DFT results

A neutral vacant C site (site 1 of 4) in ordered Sn₀.₅Si₁.₅GeC (P3m1) (periodic cell with 48 atoms) was studied in rMS-RPBEl, where its DOS near E_F (about ±0.4 eV) equals 0.174 states/eV per atom.
Pt replacing Pd (4-fold site) in Pd₃Te₄ (I4₁/amd) (1/12 substitution) was studied in DFT (PBEsol), where its DOS near E_F (about ±0.4 eV) equals 0.542 states/eV per atom.
Within TM, Ir₄Ni (I4/m) is found to have a DOS near E_F (about ±0.4 eV) of 1.191 states/eV per atom.
Sr₂PtNi₃Ge₄ (C222) was studied in DFT (PBEsol), where its DOS near E_F (about ±0.4 eV) equals 0.568 states/eV per atom.
Ru3Ir2Cu2Al3 (P-1) was studied in vdW-DF3-opt2, where its DOS near E_F (about ±0.4 eV) equals 0.897 states/eV per atom.
Within DFT (PBEsol), a neutral vacant Cr site in Cr₃Co (Pm3̄n) (periodic cell with 32 atoms) is found to have a DOS near E_F (about ±0.4 eV) of 1.387 states/eV per atom, a spin polarization P close to the Fermi level of 0.85 %, a total magnetization of the cell of 8.47 μ_B and a max. atomic spin moment m_s of 0.654 μ_B.
Within r²SCAN+rVV10, Pd₂In₃ (P3̄m1) is found to have a DOS near E_F (about ±0.4 eV) of 0.262 states/eV per atom.
Within r2SCAN meta-GGA, Bi substituting for Sn in MnSn2SbO8 (Cmmm) (1 in 4) is found to have a DOS near E_F (about ±0.4 eV) of 0.096 states/eV per atom, a spin polarization P close to the Fermi level of 59.95 %, a total magnetization of the cell of 7.002 μ_B and a max. atomic spin moment m_s of 3.420 μ_B.
Within HSE12, a neutral vacant N site in Hf₄NO (P1̄) (periodic cell with 36 atoms) is found to have a DOS near E_F (about ±0.4 eV) of 0.290 states/eV per atom.
Y2Pt4Ga3Si (C222) was studied in HSE06 hybrid DFT, where its DOS near E_F (about ±0.4 eV) equals 0.308 states/eV per atom.
La₂Rh₄AgSb₃ (P4̄m2) was studied in HSE06 hybrid DFT (remark: doubtful: the average over energy may be far from the value at the Fermi level itself, and can even change the other way), where its DOS near E_F (about ±0.4 eV) equals 0.418 states/eV per atom.
A neutral O interstitial in Ir2CoNiAl4 (P4/mmm) (32-atom cell) was studied in HISS, where its DOS near E_F (about ±0.4 eV) equals 0.188 states/eV per atom, its spin polarization P close to the Fermi level equals 13.19 %, its total magnetization of the cell equals 5.087 μ_B and its max. atomic spin moment m_s equals 1.504 μ_B.